Formula  Theory  Result
vacancy (CN = 4 site) neighboring Sn and Mg in HfO2 (polar phase, Δμ(O) = −3 eV)  Ours   (r2SCAN, Freysoldt)  depth of the first electron 2.20 eV; relaxation energy of the first electron 1.40 eV; optical depth of the first electron 3.60 eV; binding energy 1.62 eV
fourfold F in ZrO2 at Δμ(O) = −2 eV  VASP (PBEsol, Makov-Payne)  depth of the first electron 0.000 eV; relaxation energy of the first electron 0.000 eV; binding energy 0.000 eV